{"formula": "wurtzite GaN", "sg": "P6₃mc", "case": "Ga-site Y, zero net charge", "xc": "r²SCAN", "on-site spring constant k_min of yttrium in the most compliant direction [eV/Å²]": 17.9, "Y self-force constant in the principal direction of intermediate stiffness [eV/Å²]": 21.4, "largest eigenvalue of the on-site force-constant matrix of Y [eV/Å²]": 21.4}
{"formula": "Cu replacing Sc at the Σ11(113)[1-10] symmetric tilt GB of L1_2-Al₃Sc", "case": "area per solute atom of 1.11 nm²", "xc": "PBEsol", "remark": "not checked against measurements", "minimum segregation energy over all sites, relative to a substitutional site in bulk Al₃Sc (negative if bound) [eV]": -1.00}
{"formula": "H-containing amorphous SiBCN (8 at.% H, simulated as Si₂₈B₂₄N₅₄C₈H₁₀)", "case": "reaction B-C + HF → B-F + H-C of one molecule with one B-C bond, at one 1.59 Å bond picked for a low transition state, with the attacked B bonded to 2 N and 1 C, and the leaving C to 3 B and 1 Si at angles of 99°, 116° and 126° to the bond, with the molecule beside it, before it reacts", "xc": "r2SCAN+rVV10", "remark": "the glass is a bond-switching model", "partial charge of the attacked boron from Bader analysis [e]": 2.14, "Bader charge q(C) of the leaving atom [e]": -2.57, "Bader charge on the F atom of the molecule [e]": -0.82, "Bader charge of the transferred hydrogen [e]": 0.74}
{"formula": "H-terminated Si(111) (one H per top Si atom) with 2.6 H per nm² replaced by Br", "case": "reaction H(surface) + 1/2 Br2(g) → Br(surface) + 1/2 H2(g), 1.15 nm^2 surface supercell", "xc": "HSE06//r2SCAN+rVV10", "remark": "r2SCAN+rVV10 missed its lab check on metals", "integral reaction energy at this coverage, averaged from zero coverage [eV]": -1.27}
{"formula": "amorphous Ga2O3", "case": "Ga atom (bonded to 5 O; to 4 O without the defect; 3.42 Å from the defect) at an O vacancy holding one H (charge +1; as H on metal; the missing O was bonded to 3 Ga; nearest metals Ga at 1.8 Å, Ga at 2.0 Å, Ga at 2.3 Å, Ga at 3.1 Å and Ga at 3.2 Å)", "xc": "LAK on r2SCAN geometries", "remark": "such values missed their lab check; a learned potential made the glass; the sign means little, as η is near 1", "⁷¹Ga quadrupolar coupling constant C_Q [MHz]": -11.6}
{"formula": "amorphous In-Ga-Zn oxide (In:Ga:Zn = 1:2:1)", "case": "O atom (bonded to 1 In and 2 Ga; 3.03 Å from the defect) at an O vacancy holding one H (charge -1; as H on metal; the missing O was bonded to 1 In, 2 Ga and 1 Zn; nearest metals Zn at 1.8 Å, In at 2.2 Å, Ga at 2.4 Å, Ga at 3.1 Å and Zn at 3.4 Å)", "xc": "HSE06 on r2SCAN geometries", "remark": "such values missed their lab check; a learned potential made the glass; it may ionize in a larger cell; metals trap two of the electrons, and in HSE06 such forms are almost never as stable as charge +1", "nuclear quadrupole coupling constant C_Q of ¹⁷O [MHz]": 6.07}
{"formula": "N₂H₄/Ge(100)-(2×1)-H (one H bonded to each dimer atom)", "case": "molecularly adsorbed at 0.78 per nm²", "xc": "RPBE-D3//r2SCAN+rVV10", "remark": "not checked against measurements", "ΔE_ads (negative means binding) [eV]": -0.28}
{"formula": "reaction AlH2* + CuI* → AlH2I* + Cu* on Cu(111)", "xc": "optB88-vdW//rev-vdW-DF2", "remark": "the same calculation in rev-vdW-DF2 missed its lab check; close to its periodic image, so may depend on the cell's size; a lower minimum lies just before the saddle; the top lies below the separated reactants or products", "energy barrier measured from the isolated adsorbed reactants [eV]": -0.07}
{"formula": "amorphous 3:1:1 indium-gallium-zinc oxide", "case": "O atom (neighbours Zn at 1.96 Å (which has 4 O), Zn at 2.01 Å (4 O), Zn at 2.03 Å (4 O), Zn at 2.05 Å (4 O)), quenched, defect-free, sample ID 4, 1 eV broadening applied, energy calibrant: measured ZnO peak", "xc": "r2SCAN with a full core hole", "remark": "such values missed their lab check; a learned potential made the glass", "O K-edge XANES onset energy at σ = 0.25 Mb [eV]": 532.35, "center of mass of the O K-edge XAS spectrum between 528 and 548 eV [eV]": 538.33, "O K-edge XAS peak position (1st of 2 peaks) [eV]": 534.6, "O K-edge photoabsorption peak location (no. 2 of 2) [eV]": 545.1}
{"formula": "superlattice of alternating rutile TiO₂ and GeO₂ layers in the (001) orientation", "case": "1 and 3 cation planes in turn, stress-free, space group Cmmm", "xc": "HSE06 on r2SCAN+rVV10 geometries", "remark": "not checked against measurements", "computed band gap [eV]": 3.52}
{"formula": "Au interstitial in a-TiN", "case": "seeded in the largest open-volume sites and relaxed, site-averaged", "xc": "PBEsol on r2SCAN geometries", "remark": "the same calculation in r2SCAN missed its lab check; a learned potential made the glass; other atoms move most in some hops; some hops don't start from their lowest state; the glass settled further at some sites; single hops understate the barrier to diffusion", "activation energy of the lowest-barrier elementary jump [eV]": 2.51, "saddle-point energy of the lowest-barrier hop relative to bulk Au [eV]": 3.76}
{"formula": "atomic O adsorbed on Mo(110) precovered with 10.7 F per nm²", "case": "1.12 nm² cell", "xc": "r2SCAN+rVV10//rev-vdW-DF2", "remark": "the same calculation in rev-vdW-DF2 missed its lab check on clean surfaces; the layer has a lower arrangement that the search missed", "E_form using H₂O gas and H₂ gas as references [eV]": -1.75, "ΔΔE_ads vs. clean surface (positive = weaker binding) [eV]": 0.17}
{"formula": "α-PbO2-type TiO2 with 4 Ta for Ti and 1 Ti vacancy in 16 formula units", "case": "lowest-energy configuration found, zero stress, space group C2", "xc": "r2SCAN+rVV10", "remark": "not checked against measurements; the α-PbO2-type cell's phonons weren't tested", "smallest unit-cell parameter [Å]": 4.589, "middle lattice parameter [Å]": 4.945, "longest cell parameter [Å]": 5.551, "V/Z [Å3]": 31.49, "largest atomic shift from an ideal position [Å]": 0.30}
{"formula": "gaseous IrHCl⁺", "case": "triplet, cation of: chlorohydridoiridium", "xc": "r2SCAN-D4//ωB97X-D3(BJ)", "remark": "the singlet is spin-contaminated, so the true gap is probably about twice this", "ΔE(triplet → singlet) excluding zero-point energy [eV]": 0.20}
{"formula": "interstitial N at the coincidence interface of B20 CoSi(001) with bcc Ta(110)", "case": "one solute atom per 1.15 nm², matched at 6:15 surface cells, rotated by 1°, Ta strained by 2.7% and -3.2%", "xc": "RPBE", "remark": "not checked against measurements; an idealized interface, with no sites tried inside the Ta; the interface was relaxed in a higher electronic state", "ground-state-site segregation energy from an interstitial site in bulk CoSi (negative if energetically favourable) [eV]": -4.91}
{"formula": "*CH₂CH₂I → *C₂H₄ + *I over Ir(111)", "xc": "rev-vdW-DF2", "dTS(C-I), breaking bond [Å]": 2.62, "magnitude of the imaginary vibrational wavenumber at the saddle point, slab kept rigid [cm-1]": 150, "net adsorbate charge at the transition state from Bader analysis [e]": 0.13, "ZPE difference between transition state and initial state [eV]": -0.07}
{"formula": "gaseous InMe(NSi2H6)", "case": "name: (disilylamido)(methyl)indium", "xc": "ωB97M-V//ωB97X-D3(BJ)", "remark": "not checked against measurements", "AEA [eV]": 2.16}
{"formula": "InGaZnO4", "sg": "P2/m", "case": "Hg on Ga's site, with its cations ordered, net spin 1 μB at charge 0 and 0 μB at charge -1", "xc": "DD-r2SCAN", "remark": "such values missed their lab check", "Franck–Condon shift dFC in charge state 0, from the geometry of charge state -1 [eV]": 0.81, "dimensionless Huang–Rhys coupling constant S for the defect relaxing in charge state 0 from its charge -1 geometry": 21, "energy of the effective phonon mode at charge 0, 1D configuration coordinate for the 0/-1 transition [meV]": 32, "Franck–Condon shift dFC in charge state -1, from the geometry of charge state 0 [eV]": 0.88, "dimensionless Huang–Rhys coupling constant S for the defect relaxing in charge state -1 from its charge 0 geometry": 24, "energy of the effective phonon mode at charge -1, 1D configuration coordinate for the 0/-1 transition [meV]": 31}
{"formula": "gas-phase reaction Zr(nPr)(NMe2)3 → ZrH(NMe2)3 + propene", "xc": "r2SCAN-D4//PBE0-D3(BJ)", "remark": "not checked against measurements", "reaction enthalpy ΔHr at T = 298 K [kJ mol⁻¹]": 108.7}
{"formula": "reaction chd* → cyclo[CH2CHCHCHCHCH]* + H* on Al-terminated γ-TiAl(110)", "case": "chd: 1,3-cyclohexadiene", "xc": "rev-vdW-DF2", "remark": "not checked against measurements", "energy change of the surface reaction, each species adsorbed on its own [eV]": -0.31}
{"formula": "Pca2_1 Hf₀.₅Zr₀.₅O₂ (101) slab in vacuum (8 cation layers)", "case": "c as the polar axis, Hf layers alternating with Zr layers, each surface carrying 3 adsorbed H₂O per 37 Å²", "xc": "r2SCAN+rVV10", "remark": "not checked against measurements; it may have no barrier to the lower form; only metastable", "interlayer spacing between cation layers 1 and 2 (numbered from the positively polarized surface) [Å]": 1.585, "interlayer spacing between cation layers 2 and 3 (numbered from the positively polarized surface) [Å]": 1.903, "interlayer spacing between cation layers 3 and 4 (numbered from the positively polarized surface) [Å]": 1.837, "interlayer spacing between cation layers 4 and 5 (numbered from the positively polarized surface) [Å]": 1.828, "interlayer spacing between cation layers 5 and 6 (numbered from the positively polarized surface) [Å]": 1.846, "interlayer spacing between cation layers 6 and 7 (numbered from the positively polarized surface) [Å]": 1.818}
{"formula": "surface reaction SiH₃Cl* → SiH₃* + Cl* on the Si-terminated PtSi(011) surface (axes b < a < c)", "xc": "harmonic transition-state theory on RPBE//rev-vdW-DF2", "remark": "the reactant is unbound in this method, so this means little", "log10 of the rate constant of the forward reaction in s⁻¹ at 200 °C": 4.5, "log10 of the rate constant of the forward reaction in s⁻¹ at 300 °C": 5.7, "log10 of the rate constant of the forward reaction in s⁻¹ at 400 °C": 6.6}
{"formula": "one iridium atom on an unsupported 1T-HfSe₂ monolayer with two selenium vacancies, one on each side, at the closest possible distance", "case": "as adsorbed", "xc": "r2SCAN+rVV10", "Ir Bader charge [e]": -1.21, "nearest-neighbor Ir–Hf distance [Å]": 2.52}
{"formula": "adsorbed H₂O on Ni(111)", "xc": "optB88-vdW//rev-vdW-DF2", "remark": "the same calculation in rev-vdW-DF2 missed its lab check on binding energies", "free energy of adsorption with harmonic vibrational contributions at 200 °C and 10 Pa [eV]": 0.57, "free energy of adsorption with harmonic vibrational contributions at 300 °C and 10 Pa [eV]": 0.77, "free energy of adsorption with harmonic vibrational contributions at 400 °C and 10 Pa [eV]": 0.97}